HSE06 gives In3AlSb2As2 (space group R3m) a volume per atom of 30.2 Å^3/atom.
EAM (force field) gives WMo2Al (space group Ama2) a volume per atom of 16.5 Å^3/atom.
r²SCAN predicts that Zn2Sn2MgO5 (space group R3m) has a lowest ω_opt(Γ) (< 0 if imaginary) of -44.20 cm^-1.
PBEsol gives LiPtTi4 (space group P4/mmm) (remark: without LO-TO splitting) a highest optical phonon frequency at Γ of 390 cm^-1.